1. Y3Au2Cd3 (P-62m): PBEsol (remark: doubtful) DOS within ~0.2 eV of EF 0.811 states/eV per atom
2. BeZn3Se4 (I-42m): PET-MAD-S 1.6 (machine-learned potential) heat of formation -0.9 eV per atom
3. Ti2CuAl (Pmmm), at a pressure of 8 GPa: LDA DOS within ~0.2 eV of EF 0.838 states/eV per atom
4. TeBr (P-1): rev-vdW-DF2 (remark: doubtful: it relaxed to a cell whose proportions differ from the given one's by over 8%) electron effective mass 0.28 m₀
5. Ir8Ge (I4/mmm): PET-OMat-S (machine-learned potential) (remark: without LO-TO splitting) highest Γ-point phonon frequency 181 cm^-1
6. ZrTaCoNi3 (Cm), Cm ordering, 42% unlike pairs: r2SCAN DOS within ~0.4 eV of EF 1.035 states/eV per atom, energy per atom referenced to the R3m atomic arrangement -0.791 meV/atom
7. wurtzite AlN (P63mc), +4.5% shear strain between [1-100] and [11-20]: PBEsol strain energy 8.043 meV/atom, τ 5.471 GPa
8. ilmenite-type MgGeO3, -1% strain applied along the [1-100] axis: optPBE-vdW (remark: doubtful) harmonic mean of the directional hole effective masses 1.793 m₀
9. Y5ScNi2Zn4 (C2/m), +3% (001) biaxial strain, out-of-plane dimension fixed: PET-OMAD-S (machine-learned potential) strain energy 16.96 meV/atom, ⟨σ∥⟩ (tension positive) 4.233 GPa
10. CoIrAl (F-43m), spin-parallel state: v2-sregTM magnetization M 0.7 μB per atom
11. Sr2RuZnO6 (C2/m): SOGGA (remark: doubtful: it includes the strain energy of another functional's geometry) heat of formation -1.9 eV per atom
12. Mg3Y3ZnSi2 (P-62m): PET-MAD-S 1.6 (machine-learned potential) Hill-averaged shear modulus GH 48.39 GPa, polycrystalline Young's modulus (Hill) 116.3 GPa, elastic stiffness c11 119.8 GPa, elastic stiffness c12 24.43 GPa, elastic stiffness c13 47.08 GPa, elastic stiffness c33 108.1 GPa